First-principles data

Crystal  Space group  System  Theory  Remark  Result
CsKSiH6  F-43m, #216  In incorporated on the Si sublattice, sublattice concentration 1/8  LDA  doubtful: the moment doesn't fit the electron count, so bands are partly filled on this k-mesh  net spin moment of the cell 0.500 μB; largest spin moment on one atom 0.082 μB
Zr2Si  I4/mcm, #140  Re incorporated on the Si sublattice, 25% Re substitution  HSEsol  -  density of states within about 0.4 eV of the Fermi level 0.590 states/eV per atom